Calculated properties

| Crystal | Symmetry | Functional | Longest distance from Ta to its first shell of neighbours [Å] |
|---|---|---|---|
| TaRuRhCo | Pmmm | PBEsol | 2.680 |